DFT results

When a Ga-for-Fe substitution (GaFe) in Fe2CoPd in P4/mmm (substitution level 1/16) is calculated with PET-OMat-S (machine-learned potential), the substitution energy is -0.96 eV.
When P substituting for S (next to 2 In and 1 Sn) in In4SnS8 in R3m (1 in 16) is calculated with r2SCAN (remark: doubtful: it includes the strain energy of another functional's geometry), the substitution energy is 2.43 eV.
We ran EAM (force field) on the (111) face of gamma′-TaCo3 (d_slab = 10.5 Å) and found that its surface formation energy is 2.07 J/m².
We ran LDA on an atomically thin sheet of TiSnS4 in P2/m (1L) and found that its density of electronic states g(E) within roughly 0.2 eV on either side of the Fermi level is 0.156 states/eV per atom.